First-principles data

InGaZnO4 in P2/m, No. 10, tungsten-fluorine pair (W_{In}–F_{O}), cation-ordered cell, In site with 6 O neighbours (mean In–O 2.19 Å), O site with 1 Ga + 3 In neighbours (mean 2.15 Å), total moment 1 μB at q = +3 and 2 μB at q = +2 by DD-r²SCAN + one-dimensional multiphonon theory with HSE06 coupling (remark: the pair isn't bound at some charges; from an extrapolated curve; other routes probably dominate; such values missed their lab check badly, and real capture can be far faster) → direct multiphonon capture cross-section at 300 K (electron capture at charge +3) 1.5e-15 cm²
a single Al adatom on graphene under 1.5% of biaxial tension by DFT (PBEsol) (remark: the same calculation in r2SCAN+rVV10 missed its lab check on barriers) → hopping diffusion barrier in the easiest direction 0.142 eV
aqueous-phase [Y(C6H6O7)(H2O)5]+, square antiprismatic, singlet, ligand bound by 1 alcohol OH and 2 carboxyl O, protonated at carboxyl O and coordinated alcohol O; ligand, in any protonation state: citrate by B3LYP-D4/C-PCM with no outer waters → O-H bond length of the most positive H 0.971 Å, zero-point energy 656.7 kJ/mol, coordination number of Y 8
dimerized Ge(100)-(2×1) with one terminal Ge-Br bond per dimer atom, etch step Br2(g) → Br (on a further Ge) + Br (on the site's neighbour Ge and the site's own Ge), with the surface's Ge-Ge (the named bond) parted (the first reaction of Br2 near the Ge-Ge back bond of (*Ge)2(*GeBr)GeBr), simulation box with 1.28 nm² in-plane area by HSE06-D3(BJ)//r²SCAN+rVV10 (remark: its k-points omit Γ, so the gap may be too wide) → theoretical gap of the thin slab with its surface states (before the step) 1.64 eV, highest occupied level of the slab (before the step, relative to vacuum) -6.30 eV, lowest unoccupied level of the slab (before the step, relative to vacuum) -4.67 eV, theoretical gap of the thin slab with its surface states (at the transition state) 1.01 eV, theoretical gap of the thin slab with its surface states (with the products adsorbed) 1.54 eV
gas-phase conversion of BH2CH3 to BH3 via protonolysis by H2 with release of CH4 by ωB97X-D3(BJ) → B-H distance (new bond in the first product) 1.20 Å, B-H Mayer bond order (new bond in the first product) 0.98, Hirshfeld charge on the B in the first product 0.18 e, H-C distance (new bond in the second product) 1.10 Å, H-C Mayer bond order (new bond in the second product) 1.00
hydroxylated hexagonal La2O3(0001) surface with 10.0 OH/nm², reaction O-H* + O-AlEt2* → (O)2AlEt* + C2H6 (later ligand exchange; following O-H* + AlEt3 → O-AlEt2* + C2H6; the grafted Al is bonded to one O and one OH of the surface), slab model with a 1.20 nm² lateral cell by ωB97M-V//r²SCAN+rVV10 (remark: r2SCAN+rVV10 missed its lab check on barriers; may be largely strain; other bonds change too) → activation barrier 1.28 eV, reverse barrier (from the adsorbed products) 1.94 eV
amorphous In-Zn oxide (In:Zn = 1:3), Zn atom (bonded to 4 O; 3.98 Å from the defect) at interstitial H (charge -1; as H on metal; nearest metals Zn at 1.7 Å, Zn at 1.8 Å, Zn at 2.4 Å, Zn at 3.0 Å and Zn at 3.3 Å) by LAK on r²SCAN geometries (remark: such values missed their lab check; a learned potential made the glass; it may ionize in a larger cell; usually not the lowest form at this charge) → quadrupole coupling C_Q of ⁶⁷Zn -25.3 MHz
SiH(SiH3)2-H + H2O2 + HF reaction in water oxidizing the Si-H bond (silicon cluster model), 3 more explicit waters, c(etchant) = 1 mol/L, etchant preassembled, oxidation in one step by PBE0-D3(BJ)/SMD//B3LYP-D4 (remark: this method missed its lab check) → Gibbs energy of the transition state relative to the separated reactants (Si-O forms, H-O forms, Si-H breaks, O-O breaks and 4 H transfers, 25 °C) 130.7 kJ/mol
polar orthorhombic (Pca21) Hf0.5Zr0.5O2 with Y on 6.25% of the cation sites and W on 3.12% of the cation sites, stress-free, one quasi-random Zr15Hf14Y2WO64 cell by r²SCAN+rVV10 → effective coordination number of Y 6.7, mean bond length of Y 2.260 Å, effective coordination number of Hf 6.7, mean bond length of Hf 2.132 Å, effective coordination number of Zr 6.7, mean bond length of Zr 2.145 Å
AuAl2 in Fm-3m, No. 225, Hf solute, chemical potentials bounded by the elemental phases or spontaneous vacancy formation, competing compounds not considered by optB86b-vdW on r²SCAN geometries (remark: the same calculation in r2SCAN missed its lab check) → equilibrium activation energy of diffusion by Al vacancies, from its most stable site (Au-rich) 1.90 eV, equilibrium activation energy of diffusion by Al vacancies, from its most stable site (Al-rich) 2.56 eV
bare Cu(111) surface, C atom (bonded to H, 2 C and Zr; one of 5 alike) of intact adsorbed ZrCp(NMe2)3, coverage = 0.67/nm2 by r²SCAN+rVV10 → bond length C-H 1.08 Å, shortest bond length C-C 1.41 Å, longest bond length C-C 1.42 Å, bond length C-Zr 2.58 Å, height above the adsorbate-free surface's top heavy atom 5.3 Å
bulk CdTe (F-43m) in which 6.25% of the tellurium sites are occupied by iodine (impurity density 9.0×10²⁰ cm⁻³), regular array of uncharged dopant atoms, r2SCAN+rVV10-optimized cell of the undoped host, spin-orbit effects omitted by LAK on r²SCAN geometries (remark: not checked against measurements) → shift of the valence band edge on doping (aligned at the host's cores) -0.096 eV, spectral weight kept by the valence band edge 95 %, share of the valence band edge on I 1.5 %, shift of the conduction band edge on doping (aligned at the host's cores) -0.090 eV, spectral weight kept by the conduction band edge 99 %, share of the conduction band edge on I 1.9 %
GaP, indium interstitial migration, path: the lowest for long-range travel, charge +1 by DFT (r2SCAN) (remark: a rival form or path lies close; not checked against measurements) → lowest principal value of the saddle's elastic dipole less the ground state's orientation average (positive if it expands the crystal) -4.7 eV, middle principal value of the saddle's elastic dipole less the ground state's orientation average (positive if it expands the crystal) -3.5 eV, highest principal value of the saddle's elastic dipole less the ground state's orientation average (positive if it expands the crystal) 7.6 eV
SiF3–NHBH2 + H2O (aqueous Si–N cleavage assisted by H3PO4, SiBN cluster model), microsolvated by 3 extra waters, 1 mol/L etchant, associative route by ωB97M-V/SMD//B3LYP-D4 (remark: this method missed its lab check; ωB97M-V's Si-N barriers are far below those from measured etch rates) → gas-phase electronic part of the Gibbs energy barrier at 25 °C -20.8 kJ/mol, continuum solvation part of the Gibbs energy barrier at 25 °C 26.7 kJ/mol, zero-point part of the Gibbs energy barrier at 25 °C 2.7 kJ/mol, thermal enthalpy part of the Gibbs energy barrier at 25 °C -4.3 kJ/mol, entropic (-TΔS) part of the Gibbs energy barrier at 25 °C 64.1 kJ/mol
dimerized Si(100) (2×1) with a monolayer of F, one on each dimer atom, surface Si atom (bonded to F and 3 Si, and to O of the adsorbate; 1.4 Å below the adsorbate-free surface's top heavy atom) beside intact adsorbed AlMe2(OiPr), coverage = 0.85/nm2 by r²SCAN+rVV10 (remark: at best metastable, as a reacted form is lower) → bond length Si-F 1.68 Å, shortest bond length Si-Si 2.36 Å, longest bond length Si-Si 2.61 Å, bond length Si-O (to the adsorbate) 1.76 Å
rocksalt Al0.75Sc0.25N co-doped with 2.08% Si on the cation sublattice and 2.08% C on the anion sublattice, σ = 0, single SQS configuration, Al35Sc12SiCN47 by DFT-LDA (remark: the same calculation in r2SCAN+rVV10 missed its lab check) → energy relative to the wurtzite phase 76.4 meV per formula unit
missing O atom with N added, near the boundary of amorphous HfO2 on amorphous InGa3Zn2O8, distance from interface 1 into the amorphous HfO2: 0.2 Å by DFT (r2SCAN) (remark: one site in one model; shallow levels aren't counted; includes a wider rearrangement of the stack; a more oxidized form may be more stable) → stable charge with the Fermi level at the VBM of amorphous InGa3Zn2O8 5 e
RuTi in Pm-3m, No. 221, fluorine interstitial migration by PBEsol on rescaled r²SCAN geometries (remark: not checked against measurements) → migration barrier for diffusion in three dimensions (without zero-point energy) 0.56 eV, migration barrier for diffusion in three dimensions (with zero-point energy from r2SCAN) 0.56 eV
zinc-blende Si0.5Ge0.5, vacancy-phosphorus pair (v_{Si}–P_{Si}), chemically ordered alloy, total spin moment of 2 μ_B in the -1 charge state and 1 μ_B in the -2 charge state by HISS (remark: the same atoms are lower as another defect; the spin is unsure; such values missed their lab check) → emission width at 0 K (hole capture at charge -2) 0.13 eV
α-cristobalite SiO2(101) with 4.9 single silanols per nm², reaction O-Mn(iPr-amd)* + H2O → O-Mn(OH)* + HiPr-amd (co-reactant's ligand exchange; following O-H* + Mn(iPr-amd)2 → O-Mn(iPr-amd)* + HiPr-amd; the grafted Mn is bonded to one O and one OH of the surface; iPr-amd = N,N'-diisopropylacetamidinato), 1.63 nm² cell by transition-state theory on HSE06-D3(BJ)//r²SCAN+rVV10 (remark: r2SCAN+rVV10 missed its lab check on barriers; a higher saddle may lie on the way; a lower path may exist; the products lie above the transition state; the saddle may be that of another motion) → log10 of the rate constant of crossing the barrier in s⁻¹ (from the adsorbed state, 300 °C) 9.0, log10 of the rate constant of crossing the barrier in s⁻¹ (from the adsorbed state, 400 °C) 9.9
amorphous In-Ga-Zn oxide (In:Ga:Zn = 5:1:6), In atom (neighbours O at 2.05, 2.05 and 2.14 Å; nearest metal Zn at 3.34 Å; 1.96 Å from the defect) with the most spin in its sphere at an O vacancy with one H 2.7 Å away (charge 0; as H on metal; the missing O was bonded to 2 In and 2 Zn; the metals nearest to the vacant site are In at 2.0 Å, Zn at 2.0 Å, In at 2.2 Å, Zn at 2.7 Å and Ga at 3.6 Å) by DFT (r2SCAN) (remark: a learned potential made the glass; this form is never the stable one in HSE06) → net s spin on the atom (in its PAW sphere) 0.149 electrons, net p spin on the atom (in its PAW sphere) 0.117 electrons, net d spin on the atom (in its PAW sphere) -0.004 electrons
zircon-type HfSiO4, phosphorus-lanthanum pair (P_{Si}–La_{Hf}), global-minimum configuration found for each charge state by DD-r²SCAN (remark: its two charges lie on unlike sites or axes; not checked against measurements) → transition level above valence band (0/-2) 6.90 eV, pressure coefficient of the transition level's height above the valence band (0/-2) 22 meV/GPa, pressure coefficient of the transition level's depth below the conduction band (0/-2) 3 meV/GPa
Mo3Si in Pm-3n, interstitial P, another low site, P next to 1 Si and 5 Mo, 1.42 Å from the nearest ideal Si site by RPBE on rescaled r²SCAN geometries (remark: not checked against measurements) → relative energy (above r2SCAN's most stable site, which has P next to 1 Si and 3 Mo, host Si displaced off the lattice sites; without zero-point energy) -0.01 eV
amorphous indium gallium zinc oxide with an atomic ratio of In:Ga:Zn = 3:2:1, O atom (bonded to 1 In, 1 Ga and 1 Zn; 3.19 Å from the defect) at an O vacancy holding one H (charge -1; as H on metal; the missing O was bonded to 2 In and 2 Ga; nearest metals Ga at 1.6 Å, Ga at 1.7 Å, In at 2.5 Å, In at 2.9 Å and In at 3.5 Å) by HSE06 on r²SCAN geometries (remark: such values missed their lab check; a learned potential made the glass; metals trap two of the electrons, and in HSE06 such forms are almost never as stable as charge +1; includes a lasting rearrangement of the glass) → quadrupole coupling C_Q of ¹⁷O 4.95 MHz
clean m-HfO2(-111), surface O atom (bonded to 2 Hf, and to Sn of the adsorbate; 0.1 Å above the adsorbate-free surface's top heavy atom) beside intact adsorbed Sn(NMe2)4, coverage = 0.76/nm2 by r²SCAN+rVV10 → shortest bond length O-Hf 2.05 Å, longest bond length O-Hf 2.15 Å, bond length O-Sn (to the adsorbate) 2.24 Å
TiB2 in P6/mmm, F migration by the interstitial mechanism, in the fastest direction, within the (001) plane by RPBE + harmonic transition-state theory on rescaled r²SCAN geometries and vibrations (remark: not checked against measurements; most of the impurity would be trapped at vacancies, so a measured diffusivity would be lower) → log10 of the diffusivity in m²/s (100 °C) -21.2, log10 of the diffusivity in m²/s (400 °C) -14.6, log10 of the diffusivity in m²/s (800 °C) -11.5, activation energy of diffusion (Arrhenius slope at 400 °C) 1.10 eV, log10 of the diffusion prefactor D0 in m²/s (400 °C) -6.3
ordered In0.25Al0.75As in P-43m, No. 215, interstitial carbon, ordered alloy by G₀W₀@r²SCAN + r²SCAN relaxation energies (remark: a charge may not be stable; a lower state may be missing; not converged with the cell's size; not checked against measurements) → transition level above valence band (-1/-2) 2.26 eV
gaseous VH(vinyl)2, name: hydridodivinylvanadium by ωB97M-V//ωB97X-D3(BJ) (remark: not checked against measurements) → adiabatic ionization energy (the cation is rearranged) 5.67 eV
gas-phase oxidative addition Ir(EtCp) + HBr → IrH(EtCp)Br by ωB97X-D3(BJ) → Hirshfeld charge on the Ir in the product 0.12 e
amorphous ternary oxide containing gallium and zinc in a mole ratio of 5 to 1, O atom (neighbours Ga at 1.82 Å (which has 4 O), Ga at 1.95 Å (4 O), Zn at 1.99 Å (4 O)), undefected host, quenched structure no. 6, broadening width 1 eV, energies corrected to reproduce the experimental peak in ZnO by r²SCAN with a full core hole (remark: not checked against measurements; a learned potential made the glass) → peak cross-section of the O K-edge absorption (1st of 5 peaks) 1.02 Mb, peak cross-section of the O K-edge absorption (2nd of 5 peaks) 0.81 Mb, peak cross-section of the O K-edge absorption (3rd of 5 peaks) 0.68 Mb, peak cross-section of the O K-edge absorption (4th of 5 peaks) 0.60 Mb, peak cross-section of the O K-edge absorption (5th of 5 peaks) 0.48 Mb
bare GaN (10-10) substrate, C atom (bonded to 3 H and N; one of 2 alike) of intact adsorbed SiMe3(NMe2), coverage = 1.01/nm2 by PBEsol ΔSCF on r²SCAN+rVV10 geometries (remark: not checked against measurements; at best metastable, as a reacted form is lower) → core-level C 1s binding-energy shift (relative to C bonded to 3 H and N in gaseous SiMe3(NMe2)) -0.27 eV
ligand-dissociation step Rh(cyclo[CCHCHCHCH])(C2H4)2* ⟶ Rh(C2H4)2* + cyclo[CCHCHCHCH]* at the Rh(100) surface by rev-vdW-DF2 (remark: this method puts whole depositions too far uphill; an adsorbate's ring lies on the surface, and has nearly left its metal) → reaction energy (each species adsorbed separately) 0.21 eV